DFT results

Within r²SCAN, copper palladium selenide (CuPd₄Se₈) [R3̄m, #166] is found to have a states at the Fermi level per eV per atom of its element (Cu 3d) of 0.19, a states at the Fermi level per eV per atom of its element (Pd 4d) of 0.29 and a states at the Fermi level per eV per atom of its element (Se 4p) of 0.28. Within HSE, lithium barium yttrium sulfide (LiBaYS₃) [Cmcm, #63] is found to have a calculated least direct gap of 2.94 eV and a calculated band gap with spin-orbit coupling of 2.74 eV.